P(Se) in Pb4SSe2Te (Cmmm) (1-in-8 replacement) was studied in DFT-PBEsol, where its substitution energy equals 1.76 eV. Si substituting for O in ilmenite CdSnO3 (R-3) (1 in 24) was studied in DFT-PBEsol, where its substitution energy equals 4.91 eV. Within DFT-HSE06, Ni substituting for Ga in V2GaC (P63/mmc) (1 in 8) is found to have a substitution energy of 0.93 eV. In(Tl) in Hf2TlC (P63/mmc) (1-in-8 replacement) was studied in DFT-PBEsol, where its substitution energy equals -0.26 eV. As(S) (site 2 of 3) in Cd2STe (P3m1) (1-in-9 replacement) was studied in DFT-r2SCAN, where its substitution energy equals 1.91 eV. Within HSE06+D3(BJ), Br(Te) (3-fold site) in hexagonal Sb2Te (1-in-12 replacement) is found to have a substitution energy of 0.12 eV. Pb(Al) in KAg2AlF6 (R-3) (1-in-4 replacement) was studied in PET-OMat-S (machine-learned potential), where its substitution energy equals 6.13 eV. Within SCAN, Sb substituting for Te (next to 1 Cd and 5 Pb) in Pb5CdSe3Te3 (P1) (1 in 6) (remark: doubtful: it includes the strain energy of another functional's geometry) is found to have a substitution energy of 1.39 eV. Within PET-OMAD-S (machine-learned potential), Hf substituting for Pd (site 1 of 3) in PdSe (P42/m) (1 in 16) is found to have a substitution energy of -2.44 eV. C(N) (next to 4 In) in In2AlNP2 (P1) (1-in-4 replacement) was studied in DFT-PBEsol, where its substitution energy equals 2.10 eV. Cd(Zn) (site 2 of 3) in Ca2Zn4Ga3Al (P-4m2) (1-in-16 replacement) was studied in DFT-HSE06, where its substitution energy equals 0.22 eV. Within PET-OMat-S (machine-learned potential), Fe substituting for Zn in Zr3Zn4Se (I4/mcm) (1 in 16) is found to have a substitution energy of 0.85 eV. Te(S) (site 2 of 3) in a sheet of HfPt2S3Se3 (1-in-9 replacement) was studied in DFT-PBEsol, where its substitution energy equals -0.01 eV. Se substituting for S in α-SnS (Pnma) (1 in 16) was studied in PET-MAD-S 1.6 (machine-learned potential), where its substitution energy equals 0.14 eV. Within DFT-PBEsol, Zn(Co) in B2 cobalt aluminide (1-in-16 replacement) is found to have a substitution energy of 1.74 eV. Ti(Zr) in Zr2Ir3PtSi4 (C222) (1-in-6 replacement) was studied in DFT-r2SCAN, where its substitution energy equals 1.22 eV.